Formula & Space group & Theory & Density of states within about 0.2 eV of the Fermi level [states/eV per atom] \\
\hline
Si2CGe & P-4m2 & r2SCAN meta-GGA & 0.118 \\